First-principles data

According to HSE06 (partly with r²SCAN force constants) + T-matrix and Boltzmann transport, F substituting for C (FC) in 3C-silicon carbide (charge +3, no free-carrier scattering) (remark: the same calculation in r2SCAN missed its lab check on dopants that give free carriers; the defect's scattering is probably a little low; rough, as a distortion around the defect is nearly unstable) has a k$_L$ (300 K, defect conc. 1e17 cm⁻³) of 538 W/(m K), a κ$_{lat}$(300 K) at a defect concentration of 1×10¹⁸ cm⁻³ of 518 W/(m K), a lattice thermal conductivity (LTC) with 1 × 10^19 defects/cm^3 at T = 300 K of 429 W/(m K) and a lattice thermal conductivity at 300 K for a defect concentration of 1 × 10²⁰ cm⁻³ of 226 W/(m K).